Simulation summary

the CH2CHCH2O* + O* → CHCHCH2O* + OH* step on the (0001) surface of Co was studied in optB88-vdW//rev-vdW-DF2 (remark: the same calculation in rev-vdW-DF2 missed its lab check), where its activation energy relative to the separately adsorbed reactants equals 1.27 eV. silver interstitial in amorphous Ru37Ta37N26 (relaxed from the largest voids, site-averaged) was studied in r2SCAN (remark: a learned potential made the glass), where its QTAIM charge of Ag at the saddle point of the hop with the smallest migration barrier equals -0.20 e, its Bader volume of Ag at the saddle point of the lowest-barrier hop equals 16.5 Å³, its μ(Ag) at the saddle point, lowest-barrier hop equals 0.0 μB and its dNN(Ag) at the saddle point of the lowest-barrier hop equals 2.20 Å. gaseous TaF3Cl2 (name: dichlorotrifluorotantalum) was studied in binary-encounter-Bethe (BEB) theory on Hartree-Fock orbitals with an ωB97M-V threshold (remark: not checked against measurements; Hartree-Fock's electronic state may differ from DFT's), where its Maxwellian-averaged ionization rate coefficient at an electron temperature of 2 eV equals 7.1e-17 m³/s, its Maxwellian-averaged ionization rate coefficient at an electron temperature of 3 eV equals 9.2e-16 m³/s, its Maxwellian-averaged ionization rate coefficient at an electron temperature of 5 eV equals 8.6e-15 m³/s and its Maxwellian-averaged ionization rate coefficient at an electron temperature of 10 eV equals 5.9e-14 m³/s. Within r2SCAN+rVV10, an F atom (bonded to B; accepting 2 H bonds from N; one of 3 alike) of intact adsorbed BF3 on (3NH2 + NH3)/AlN(0001) with one adsorbate on each top-layer Al (adsorption density 1.00 nm⁻²) (remark: the slab has an unscreened polarization field) is found to have a bond distance R(F–B) of 1.39 Å, a shortest H-bond length H···A (accepted from N) of 1.89 Å and a vertical distance above the highest heavy atom of the adsorbate-free surface of 2.0 Å. Within RPBE//rev-vdW-DF2, HCOOH adsorbed on Mo(110) precovered with 8.9 Cl per nm² (1.12 nm² cell) (remark: the same calculation in rev-vdW-DF2 missed its lab check on clean surfaces; it binds differently on the clean surface) is found to have a weakening of adsorption relative to the clean surface (positive if weaker) of 0.76 eV. An O atom (bonded to 1 In, 1 Ga and 1 Zn; 3.06 Å from the defect) at interstitial H (charge -1; as H on metal; nearest metals In at 1.9 Å, Ga at 2.0 Å, Ga at 2.1 Å, Ga at 2.8 Å and Zn at 3.4 Å) in amorphous In-Ga-Zn-O (In:Ga:Zn = 4:2:3) was studied in LAK on r2SCAN geometries (remark: such values missed their lab check; a learned potential made the glass; usually not the lowest form at this charge), where its ¹⁷O NMR quadrupolar coupling parameter C_Q equals 4.55 MHz. Within rev-vdW-DF2, adsorbed O2 on Si-terminated C54-TiSi2(111) (remark: some starts fell apart, so it may be short-lived) is found to have a smallest bond length between O of the adsorbate and Si of the surface of 1.69 Å, a smallest bond length between O of the adsorbate and Ti of the surface of 1.92 Å and an adsorbate O–O bond length of 1.49 Å. Within DLPNO-CCSD(T)/CBS//B3LYP-D4 plus ωB97M-V/SMD solvation, cleavage of the Si–O bond in Si(CH3)(OH)2-OSiH3, a molecular model of low-k organosilicate glass, by aqueous H3PO4 (microsolvated by 3 extra waters, 1 mol/L etchant, associative route) (remark: this method missed its lab check) is found to have a G_rel of the reactant complex (RC) at 25 °C, with the infinitely separated reactants set to zero of 29.6 kJ/mol, an activation free energy from the separated reactants to the first transition state (Si–O bond formation) at 25 °C of 84.5 kJ/mol, a free energy ΔG of the reaction intermediate referenced to infinitely separated reactants (adduct, 25 °C) of 79.9 kJ/mol, a free-energy change from the separated reactants to the second transition state (Si–O bond scission accompanied by hydrogen transfer) at 25 °C of 96.3 kJ/mol and a G_rel of the product complex (25 °C, reference: infinitely separated reactants) of 29.8 kJ/mol. a shorted capacitor of wurtzite Al0.67Sc0.33N (0001) between Rh-ended RhAl(001) electrodes (8 cation planes thick, ordered alloy with zigzag chains of the rarer cation, CsCl-type RhAl strained to fit the film, abrupt single-domain model) was studied in r2SCAN+rVV10 (remark: not checked against measurements; the electrode is strained by up to 5.3%), where its fraction of the bulk out-of-plane polarization retained at the center of the film equals 94 %. Within HSE06, Au on Hf's site in monoclinic HfO2 in P21/c (charge 0, spin 1/2, about C1 symmetry, nucleus: O with 3 Hf at 2.06 to 2.16 Å and 1 O at 2.36 Å, 2.36 Å from the atom with the most spin) (remark: this charge is never the stable one) is found to have a p contribution to the site's PAW-sphere spin magnetisation of 0.155 electrons. Within scalar-relativistic MP2, an isolated neutral Ni–Pt atom pair (lowest state identified, spin-unrestricted SCF) (remark: less sure, as one determinant describes the pair poorly; unlike r2SCAN's) is found to have a net number of unpaired spins at a separation of 1.5 Å of 0.00 and a net number of unpaired spins at a separation of 2 Å of 0.00. Within rev-vdW-DF2, the step in which adsorbed Al(CH3)3Br and adsorbed ScBr2 react to give adsorbed Al(CH3)2Br and adsorbed Sc(CH3)Br2 on Al/Sc-terminated Al3Sc(111) (remark: this method missed its lab check; an adsorbate has partly split; the saddle is only one stage's, and another may be higher; DFT didn't follow the whole path) is found to have an activation energy relative to the separately adsorbed reactants of 0.22 eV. oxygen interstitial (O_i) in amorphous In-Ga oxide with In:Ga = 1:5 (at a site where it rests at charge 0 as a peroxide ion, with O bonded to Ga at 2.00 Å, Ga at 2.02 Å, and O bonded to Ga at 1.86 Å, In at 2.52 Å, Fermi level at the conduction band minimum, against ½O2) was studied in HSE06 (remark: a learned potential made the glass; not checked against measurements, and a related check on crystals missed; one site in one model), where its E_form, charge state 0 equals 0.98 eV and its E_form, charge state -2 equals -1.46 eV. polar Pca2₁ Hf0.5Zr0.5O2 containing Fe on 18.8% of cation sites together with compensating O-site vacancies on 4.69% of O sites (0 GPa, Hf13Zr13Fe6O61 quasirandom supercell, single configuration, single domain, 1-axis on the long axis, 3-axis on the polarization vector as defined from cubic fluorite) was studied in r2SCAN+rVV10 (remark: not checked against measurements; an electronic state is unsure), where its 33 component of the piezoelectric stress tensor e equals -1.53 C/m2, its 31 component of the piezoelectric stress tensor e equals -1.27 C/m2, its 32 component of the piezoelectric stress tensor e equals -1.33 C/m2, its 15 component of the piezoelectric stress tensor e equals -0.18 C/m2 and its 24 component of the piezoelectric stress tensor e equals 0.57 C/m2. Within scalar-relativistic CCSD(T), an isolated neutral Li–Fe atom pair (lowest potential curve found, separated-atom asymptote set to zero) (remark: not checked against measurements) is found to have a two-body interaction energy at 0.3 Å separation of 705.3 eV, a two-body interaction energy at 0.35 Å separation of 476.6 eV, a two-body interaction energy at 0.4 Å separation of 334.4 eV, a two-body interaction energy at 0.45 Å separation of 242.7 eV, a two-body interaction energy at 0.5 Å separation of 181.0 eV and a two-body interaction energy at 0.6 Å separation of 105.9 eV. Within r2SCAN+rVV10, Hf0.5Zr0.5O2:Ti (Pca2₁, Ti on 6.25% of cation sites) ((001)-oriented film at -1% biaxial strain, single Hf15Zr15Ti2O64 special quasirandom structure) is found to have a mean Born dynamical charge of Ti of 5.21 e, a mean Born dynamical charge of Hf of 5.27 e, a mean Born dynamical charge of Zr of 5.36 e and a mean Born dynamical charge of O of -2.65 e. shandite-type Rh3Tl2S2 (r2SCAN-optimized geometry) was studied in HSE06 + Boltzmann transport with a constant mean free path (remark: not checked against measurements), where its transverse ordinary magnetoresistance Δρ/ρ0 (three-axis mean, B × mean free path = 100 T·nm) equals 0.42 %, its transverse ordinary magnetoresistance Δρ/ρ0 (three-axis mean, B × mean free path = 1000 T·nm) equals 16 %, its longitudinal orbital magnetoresistance Δρ/ρ at Bℓ = 100 T nm, averaged over three axes equals 0.40 % and its longitudinal orbital magnetoresistance Δρ/ρ at Bℓ = 1000 T nm, averaged over three axes equals 13 %. C migration by the vacancy mechanism in cubic Y2O3 in Ia-3 (path: the lowest for long-range travel, on O's site, paired with a vacancy of O, charge 0) was studied in HSE06 (remark: not checked against measurements), where its diffusion barrier equals 2.61 eV. Phosphorus incorporated on the gallium sublattice (P(Ga)) in zincblende GaAs (charge +1, spin 1/2, about C3v symmetry, nucleus: As with 4 Ga at 2.45 to 2.46 Å, 3.99 Å from the atom with the most spin, mean of 6 alike) was studied in DD-PBE0 on HSE06 geometries, where its eQV_zz/h at the ⁷⁵As nucleus equals 9.30 MHz and its Voronoi spin population of the atom equals 0.012 electrons. Off-center N_Rh in RhSi in Pnma was studied in LAK + defect scattering theory (remark: not checked against measurements; only the initial slope, as a whole at.% may add far less; may depend on the cell's size), where its direction-averaged residual resistivity per atomic percent in the dilute limit equals 225 μΩ cm per at.%. The etch step *ReO2 + *O → ReO3(g) (the Re is an adatom, and takes O from the terrace) on Re(0001) with 8.6 O per nm² on its terrace (1.05 nm² cell) was studied in r2SCAN+rVV10 (remark: not checked against measurements; the open-shell product is less sure), where its ΔE to the separated products equals 5.17 eV, its E_des of the gaseous product equals 4.32 eV and its energy cost of releasing the gaseous product from its lowest adsorbed form found equals 4.41 eV. the reaction CH2CH* → CH2* + CH* on Al/Co-terminated CoAl(110) was studied in rev-vdW-DF2, where its C···C distance in the TS, breaking bond equals 2.08 Å, its modulus of the imaginary harmonic frequency of the transition structure on a rigid slab equals 319 cm-1, its net Bader charge on the adsorbate in the activated complex equals -1.44 e and its ZPVE correction to the forward barrier height equals -0.09 eV. Within ωB97M-V/C-PCM//B3LYP-D4 with no outer waters, the aqueous equilibrium [Sn(H2O)5]²⁺ + CH2N5⁻ ⇌ [Sn(CH3N5)(OH)(H2O)2]⁺ + 2 H2O (ligand, in any protonation state: 5-aminotetrazolate) (remark: the same calculation in ωB97M-V/SMD missed its lab check) is found to have a log10 of the complex formation constant at 25 °C of 16.3. Within PBEsol, Sb on W's site at the 1/2⟨111⟩ 71° mixed dislocation in W in Im-3m (Burgers vector 1/2⟨111⟩, line along ⟨111⟩, glide plane (110), one defect per 8.2 Å of line) is found to have a nearest-neighbor distance of Sb in the bulk of 2.78 Å and a q_Löwdin(Sb), bulk of 0.13 e.